Computed values

[DFT (r2SCAN)] Al9Co2Sr in P6/mmm, neutral missing Co atom (VCo), cobalt chemical potential at its upper limit: energy of formation with atoms fixed at their unrelaxed positions = 2.51 eV, net moment change = 0.0 μB
[DFT (r2SCAN)] D022 Al3Nb, neutral missing Al atom (VAl), Al-rich growth, Wyckoff site 2b at x = 0, y = 0, z = 0.5: energy of formation with atoms fixed at their unrelaxed positions = 2.67 eV, net moment change = 0.0 μB
[DFT (r2SCAN)] pyrochlore Sc2Si2O7, neutral missing Sc atom (VSc), scandium chemical potential at its upper limit: energy of formation with atoms fixed at their unrelaxed positions = 14.31 eV, net moment change = 3 μB
[DFT (r2SCAN)] C14 Laves phase Re2Tm, neutral missing Re atom (VRe), 6h site at (0.83, 0.66, 0.25), Re-rich conditions: energy of formation with atoms fixed at their unrelaxed positions = 3.57 eV, net magnetic moment change without the 4f contribution = 0.0 μB
[DFT (r2SCAN)] AlNiHf in P-62m, neutral missing Al atom (VAl), aluminum chemical potential at its upper limit (remark: ends as Ni on Al's site beside a vacancy of Ni): energy of formation with atoms fixed at their unrelaxed positions = 3.37 eV, net moment change = 0.0 μB
[DFT (r2SCAN)] ZnGeAs2 in P-4m2, neutral Ge vacancy, Ge-rich (remark: ends as As on Ge's site beside a vacancy of As): energy of formation with atoms fixed at their unrelaxed positions = 3.40 eV
[DFT (r2SCAN)] CuSrP2O7 in P2_1/c, neutral missing P atom (VP), 4e site (0.33, 0.19, 0.01), under P-rich conditions: energy of formation with atoms fixed at their unrelaxed positions = 16.09 eV, net moment change = 1 μB
[DFT (r2SCAN)] In4Pd2Y5 in Pbam, neutral missing In atom (VIn), 4h site at (0.21, 0.57, 0.5), In-rich conditions (remark: ends as Pd on In's site beside a vacancy of Pd): energy of formation with atoms fixed at their unrelaxed positions = 2.30 eV, net moment change = 0.0 μB
[DFT (r2SCAN)] Ni2TiGe in Fm-3m, neutral Ni vacancy, Ni-rich: energy of formation with atoms fixed at their unrelaxed positions = 0.40 eV, net moment change = 0.0 μB
[DFT (r2SCAN)] Hg3Eu in P6_3/mmc, neutral missing Eu atom (VEu), europium chemical potential at its upper limit: energy of formation with atoms fixed at their unrelaxed positions = 2.34 eV, net moment change = 7.3 μB
[DFT (r2SCAN)] Zn3Ta3N in Fd-3m, neutral missing Zn atom (VZn), 16c position, (x, y, z) = (0, 0, 0), zinc-rich environment: energy of formation with atoms fixed at their unrelaxed positions = 2.25 eV, net moment change = 0.0 μB
[r2SCAN+rVV10] Ga4SbAs3 in P-43m, neutral Sb vacancy, Sb-rich: energy of formation with atoms fixed at their unrelaxed positions = 3.57 eV
[DFT (r2SCAN)] Sc2RhB6 in Pbam, neutral Sc vacancy, site 4g at 0.06 0.13 0, Sc-rich: energy of formation with atoms fixed at their unrelaxed positions = 4.26 eV, net moment change = 0.0 μB
[r2SCAN+rVV10] BiBa3P in Pnma, neutral missing Bi atom (VBi), bismuth chemical potential at its upper limit: energy of formation with atoms fixed at their unrelaxed positions = 3.49 eV
[DFT (r2SCAN)] B6Sb in R-3m, neutral B vacancy, site 18h at 0.14 0.86 0.53, B-rich: energy of formation with atoms fixed at their unrelaxed positions = 4.78 eV, net moment change = 1 μB
[DFT (r2SCAN)] Mn2CaSr4O6S2 in P-4m2, neutral missing Ca atom (VCa), calcium chemical potential at its upper limit: energy of formation with atoms fixed at their unrelaxed positions = 5.74 eV, net moment change = -2 μB